TaSi<sub>2</sub> (P6<sub>2</sub>22) (C40-type, sheared along [01-10] on the (0001) plane, remaining stresses relaxed to zero) was studied in DFT (r2SCAN), where its small-strain shear modulus equals 151 GPa.

Within r²SCAN+rVV10, the etch step (*Ge)3Ge(CH3) + HF(g) → (*Ge)2GeF(CH3) + *GeH (HF breaking the Ge-Ge back bond) on Ge(111):H with one H per top Ge (cell area 1.25 nm²) is found to have an interatomic Ge-F distance in the activated complex (bond made by the reaction) of 2.06 Å, an interatomic Ge-H distance in the activated complex (bond made by the reaction) of 1.79 Å, a r(F-H) at the TS, bond broken of 1.10 Å, a Ge-Ge distance at the transition state, a bond that the reaction breaks of 3.26 Å and a lower bound on the imaginary frequency of the first-order saddle point of 409 cm^-1.

an extra P atom in amorphous Mo2C (relaxed from the largest voids, mean over sites) was studied in DFT (r2SCAN) (remark: not checked against measurements; a learned potential made the glass), where its solution energy referenced to bulk P equals -0.27 eV.

the loss of one F atom from adsorbed Al(CH<sub>3</sub>)F to the Rh(100) surface, leaving Al(CH<sub>3</sub>)* and F* was studied in harmonic transition-state theory on r²SCAN+rVV10//rev-vdW-DF2 (remark: the same calculation in rev-vdW-DF2 missed its lab check on barriers), where its log₁₀ of the forward rate constant k<sub>f</sub> (s⁻¹) at 200 °C equals 0.4, its log₁₀ of the forward rate constant k<sub>f</sub> (s⁻¹) at 300 °C equals 2.7, its log₁₀ of the forward rate constant k<sub>f</sub> (s⁻¹) at 400 °C equals 4.3 and its log10 of the reverse rate coefficient in s⁻¹ per surface site at 300 °C, for unit coverages of the reacting species equals 9.8.

Within LAK on r²SCAN geometries, a Ga atom (neighbours O at 1.85, 1.88 and 1.92 Å; H at 1.59 Å; nearest metal Ga at 3.16 Å; 1.59 Å from the defect) at an O vacancy holding one H (charge +1; as H on metal; the missing O was bonded to 2 Ga and 1 Zn; nearest metals Ga at 1.6 Å, Zn at 2.4 Å, Ga at 2.4 Å, Ga at 3.1 Å and Ga at 3.1 Å) in amorphous Ga-Zn mixed oxide with a molar Ga-to-Zn ratio of 2:1 (remark: such values missed their lab check; a learned potential made the glass) is found to have a ⁷¹Ga quadrupole coupling C_Q (eQV_zz/h) of 18.6 MHz and an electric field gradient asymmetry parameter of 0.88.

V_O in a-In-Nb-O (In:Nb = 5:1) (12 sampled electron trap sites, E<sub>F</sub> at the CBM) was studied in DFT (r2SCAN) (remark: a learned potential made the glass; not checked against measurements; single trapped electrons weren't searched, and may be lower in hybrids), where its proportion of sites with equilibrium charge state +2 equals 100 %.

Within HSE06 (relaxed in HSE06) + transition-state theory with r²SCAN prefactors, interstitial hydrogen in amorphous indium germanium oxide (In:Ge = 5:1) (model 2 (155 atoms/cell)) (remark: a learned potential made the glass; the activation energy is too high, to judge by measurements on In-Ga-Zn oxides; corrected for the glass's own relaxation) is found to have a log10(D [cm²/s]) (q = +1, T = 100 °C) of -19.7, a log10(D [cm²/s]) (q = +1, T = 200 °C) of -15.9, a log10(D [cm²/s]) (q = +1, T = 300 °C) of -13.5 and a log10(D [cm²/s]) (q = +1, T = 400 °C) of -11.8.

Within HSE06 (partly with r²SCAN force constants) + T-matrix and Boltzmann transport, potassium on the silicon site in 4H-SiC (quasicubic silicon position in the 4H lattice, net charge +1, 2 unpaired e⁻, defect conc. 1 x 10^20 cm^-3, free-carrier scattering not included) (remark: the same calculation in r2SCAN missed its lab check on dopants that give free carriers; the defect's scattering is probably a little low; leaves out scattering by the defect's spin or reorientation; from a small supercell, whose images affect the defect strongly) is found to have an average inverse phonon lifetime due to defects at 2 THz of 1.2 ns⁻¹, an average inverse phonon lifetime due to defects at 3 THz of 10 ns⁻¹, an average inverse phonon lifetime due to defects at 4 THz of 180 ns⁻¹, an average inverse phonon lifetime due to defects at 6 THz of 110 ns⁻¹, an average inverse phonon lifetime due to defects at 8 THz of 120 ns⁻¹ and an average inverse phonon lifetime due to defects at 12 THz of 110 ns⁻¹.

Within r²SCAN ΔSCF on r²SCAN+rVV10 geometries, a Cl atom (in BCl2; bonded to B) of the adsorbed product of the step BCl3 → BCl2* + Cl* on clean Pt(111) surface (adsorption density 0.94 nm⁻²) (remark: its lab check passed, but had no case like this; the program warned about the relaxation's electronic state; the product may have lower forms) is found to have an E<sub>B</sub>(Cl 2p3/2) (E<sub>F</sub> = 0, calibrated to one experimental line) of 198.34 eV.

Within r²SCAN+rVV10, trivalent Ge center back-bonded to two Ge atoms and one O atom near the Ge(001)/HfO<sub>2</sub> interface (0.4 Å into the Ge from interface 2, the lower (001) face of Ge against HfO2, total charge 0, reaction: Ge• + H2O → Ge-OH + H) (remark: one path at one site in one model; the start was held apart, and is no minimum; the released atom ends up bonded, not free; may include a change elsewhere in the stack; more than one step, with one saddle converged; the path dips below its start; not checked against measurements) is found to have an activation energy of the forward reaction of 0.78 eV.

Within DFT (LDA), a parallel bilayer of GaSe-type AlSe on GaSe sliding from AbbA BccB to AbbA CaaC stacking (site letters run upward, cations lowercase and anions uppercase, layers constrained to equal in-plane lattice constants) (remark: not checked against measurements; the LDA lacks long-range dispersion) is found to have an interlayer binding energy (in AbbA CaaC stacking) of 8.57 meV/Å².

Within DFT (r2SCAN), an O atom (bonded to 2 Ga and 1 Zn; 2.45 Å from the defect) at an O vacancy holding one H (charge -1; as H on metal; the missing O was bonded to 1 In, 2 Ga and 1 Zn; nearest metals In at 1.6 Å, Ga at 2.0 Å, Ga at 2.1 Å, Zn at 2.7 Å and Ga at 3.5 Å) in a-InGaZnO (In:Ga:Zn = 2:3:1) (remark: not checked against measurements; a learned potential made the glass; it may ionize in a larger cell; metals trap two of the electrons, and in HSE06 such forms are almost never as stable as charge +1; without the cell's charged background, about 0.2 eV higher per unit of positive charge; with the core hole its sign may differ) is found to have an initial-state contribution to the O 1s binding energy shift from the average over O atoms in the defect-free film of -0.15 eV and an initial-state contribution to the O 1s binding energy shift, referenced to the same atom with no defect present of -0.25 eV.